Calculated properties

Formula  Space group  System  Method  Remark  Result
HfZr3N2  R-3m  -  r2SCAN+rVV10, with faces that a learned potential relaxed and DFT didn't  -  energy of formation of a 5 nm nanocrystal based on surface slabs optimised with an ML potential instead of DFT -1.061 eV/atom
monoclinic TlAuTe₃  P2₁/m  -  r2SCAN+rVV10  -  ΔHf -0.12 eV/atom
HoAuTeS  P3m1  (11-20) surface, atoms: as cut  HSE06, with the vacuum from r2SCAN+rVV10  4f levels left out  E_vac − E_VBM (HSE06) 4.08 eV; HSE06 electron affinity 2.45 eV
tetragonal RbHf₂N₃  I4/mmm  -  HSE06  -  calculated band gap Eg 2.39 eV
NdNi2Si2  I4/mmm  neutral Ni vacancy  r²SCAN  4f moments left out  vacancy-induced change in total magnetic moment 0.00 Bohr magnetons
triclinic Ca₄Sn₄O₁₁  P1  -  r²SCAN  -  mean atomic volume 13.2 Å³/atom
rhombohedral Al₃O₃N (011̄2) surface  R3̄m  -  r²SCAN  -  ionization potential 5.50 eV
monoclinic ScHf₅N₄  C2/m  -  r2SCAN+rVV10  -  magnetic moment per atom 0.00 Bohr magnetons per atom